4H-SiC (space group P63mc), Zn on C's site, 4H polytype, hexagonal (h) C site, charge +1, 3 unpaired electrons, no free-carrier scattering, averaged over directions by HSE06 (partly with r2SCAN force constants) + T-matrix and Boltzmann transport (remark: the same calculation in r2SCAN missed its lab check on dopants that give free carriers; the defect's scattering is probably a little low; leaves out scattering by the defect's spin or reorientation; from a small supercell, whose images affect the defect strongly) => lattice thermal conductivity κL (300 K, 1e17 defects/cm³) 466 W/(m·K), 300 K lattice thermal conductivity at a defect density of 1E18 cm-3 435 W/(m·K), phonon contribution to the thermal conductivity at room temperature with 1 × 10¹⁹ defects per cm³ 340 W/(m·K), κph (T = 300 K, N_def = 1 × 10²⁰ cm⁻³) 174 W/(m·K)